Crystal	Space group	Theory	Local spin moment on U [Bohr magnetons]	measured
URu2Si2	I4/mmm	BEEF-vdW	2.14	ordered moment = 0.03 μB (for U, approximate saturation moment)
UB4 (uranium tetraboride)	P4/mbm, No. 127	BEEF-vdW	1.49	-